Calculated properties

When tetragonal Sc5Co4Ag intermetallic in P4/mmm is calculated with DFT (r2SCAN), the resistivity times mean free path along worst axis is 82.2 ×10⁻¹⁶ Ω m².
When orthorhombic Y5ScMg6 intermetallic in Cmmm is calculated with DFT (r2SCAN), the mean Bader basin volume (Y) is 23.7 Å³, the mean Bader basin volume (Sc) is 19.8 Å³ and the mean Bader basin volume (Mg) is 31.0 Å³.
We ran DFT (r2SCAN) on monoclinic BaPt2GeSb in P21/m and found that its reflectance (450 nm) is 35 %, its reflectance (550 nm) is 49 %, its reflectance (633 nm) is 60 % and its reflectance (650 nm) is 60 %.
When monoclinic C10H5BrCl2N2 in P21 is calculated with r2SCAN+rVV10, the mean Bader charge (C) is 0.25 e, the mean Bader charge (H) is 0.10 e, the mean Bader charge (N) is -1.29 e, the mean Bader charge (Br) is -0.01 e and the mean Bader charge (Cl) is -0.22 e.
When orthorhombic Fe7Co intermetallic in Immm is calculated with DFT (r2SCAN), the elastic constant (C44) is 41.8 GPa, the elastic constant (C55) is 112 GPa and the elastic constant (C66) is 107 GPa.
We ran DFT (r2SCAN) on trigonal Hf3NbC2As2 in P3m1 and found that its interband ε2 (3 eV) is 12 and its interband ε2 (5 eV) is 10.
When cubic ScZrFe4 intermetallic in F-43m is calculated with DFT (r2SCAN), the site moments (Sc) is -0.67 μB, the site moments (Zr) is -0.83 μB and the site moments (Fe) is 2.51 μB.
When hexagonal Y2RhAl3 intermetallic in P63/mmc is calculated with DFT (r2SCAN), the permittivity at 633 nm (ε1) is 4.7 and the permittivity at 633 nm (ε2) is 22.
When C9H14N4NiS4 in P-1 is calculated with r2SCAN+rVV10 shifted to the HSE06 gap, the refractive index at long wavelengths is 1.94, the electronic permittivity is 3.75, the refractive index at 589 nm is 2.01, the birefringence at long wavelengths is 0.470, the birefringence at 589 nm is 0.552 and the Abbe number is 16.
We ran hybrid DFT (HSE06) on C14H9F3N3 in P-1 and found that its sizes of the largest moments within atomic spheres (N) is 0.17 μB.
We ran r2SCAN+U on monoclinic KMnPaO5 (potassium manganese protactinium oxide) in C2/c and found that its energy of formation is -2.67 eV/atom.
When tetragonal Sc5MgRu4 intermetallic in P4/mmm is calculated with DFT (r2SCAN), the volume is 17.9 Å³/atom.